Al2LiTe3I (space group Cm) by HSEsol -> formation energy -0.8 eV per atom
AlKO2 (space group Ima2) by HSE06 -> formation energy -2.6 eV per atom; vs experiment: AlKO2 (Pbca): formation enthalpy -1141 kJ/mol (298 K)
ZnAgKTe2 (space group Cmme) by r²SCAN+rVV10 -> formation energy -0.6 eV per atom
CaTi2O5 (space group P-1) by r2SCAN -> formation energy -3.3 eV per atom
InBiSe3 (space group R3m) by vdW-DF3-opt2 -> formation energy -0.4 eV per atom
VCrO3 (space group R32) by r²SCAN+U -> formation energy -2.4 eV per atom
VAl3O6 (space group C2) by r²SCAN+U -> formation energy -3.2 eV per atom
W3TeSe2S3 (space group Cm) by r²SCAN+rVV10 -> formation energy -0.7 eV per atom
Fe(OH)3 (space group P63) by r²SCAN+rVV10 -> formation energy -1.3 eV per atom; vs experiment: Fe(OH)3 (phase not stated): formation enthalpy -823 kJ/mol (298 K, crystalline)
AgHoSe2 (space group P3m1) by r2SCAN -> formation energy -1.4 eV per atom
Pt2Y2SbAs (space group P-4m2) by PBE -> formation energy -1.2 eV per atom
MgLiK2H6 (space group Fm-3m) by r2SCAN -> formation energy -0.1 eV per atom